Calculated properties

Formula & Space group & Theory & Remark & net magnetization [Bohr magnetons per atom] \\
\hline
ZrMnRbF$_{7}$ & Cmcm & r2SCAN+U & the magnetic order is undecided & 0.00 \\